Calculated properties

With DFT-HSE06, we obtain for the neutral point defect V_Pt (next to 8 Pt and 4 Sb) in tetragonal CrPt6Sb (P4/mmm) (32-atom supercell) a density of electronic states g(E) within roughly 0.4 eV on either side of the Fermi level of 0.438 states/eV per atom, a spin polarisation near the Fermi level of 4.51 %, a net spin magnetization integrated over the cell of 18.07 μ_B and a maximum site-projected spin moment of 3.487 μ_B.
With DFT-r2SCAN, we obtain for cubic BaCa3Pd (Pm-3m) a lattice constant a of 5.796 angstrom.
With HISS+SOC, we obtain for a 2D sheet of monoclinic GaBNP (C2/m) (1 monolayer) a computed smallest valence-to-conduction band gap at the same k-point of 3.557 eV.
Calculations on the neutral point defect V_I (site 2 of 4) in a sheet of ZrTiI4 (36-atom supercell) with DFT-HSE06 yield a computed E_LUMO − E_HOMO of 0.853 eV, a net spin magnetization integrated over the cell of 1 μ_B and a maximum site-projected spin moment of 1.402 μ_B.
With DFT-r2SCAN, we obtain for cubic YRuGa3 (Pm-3m) a density of electronic states g(E) within roughly 0.4 eV on either side of the Fermi level of 0.395 states/eV per atom.
With r2SCAN+rVV10, we obtain for the (001) surface of LaCrS3 (Pnma) (6.5 Å film) a maximum site-projected spin moment of 2.945 μ_B.
With PET-MAD-S 1.6 (machine-learned potential), we obtain for monoclinic In2F3 (C2/m) a ΔHf of -2.25 eV atom⁻¹.
With DFT-r2SCAN, we obtain for the neutral point defect V_Pd (site 1 of 5) in tetragonal MgTiPd14 (P4/mmm) (32-atom supercell) a density of electronic states g(E) within roughly 0.4 eV on either side of the Fermi level of 1.015 states/eV per atom.
With SCAN, we obtain for a sheet of Bi2Sb2STe5 (Cm) (2 layers) a harmonic average of the effective mass of holes over crystal directions of 0.346 mₑ.
With DFT-HSE06, we obtain for RbHg2F5 (Immm) a computed widest band gap in the vicinity of the Fermi level of 3.250 eV and a computed E_LUMO − E_HOMO of 3.250 eV.
Calculations on Ta substituting for Nb in Nb2IrRh (P4/mmm) (1 in 16) with DFT-r2SCAN yield a ΔE_sub of -0.13 eV.
Calculations on a neutral In interstitial in Au2AgIn2 (Pmmn) (30-atom cell) with DFT-PBEsol yield a density of electronic states g(E) within roughly 0.4 eV on either side of the Fermi level of 0.318 states/eV per atom.